Simulation summary

Within r2SCAN, C off-centre on a vacant Ni site in NiSi (Pnma) (MnP type structure, 96-site supercell) is found to have a middle principal value of the elastic dipole tensor of -0.8 eV and a highest principal value of the elastic dipole tensor of 10.6 eV.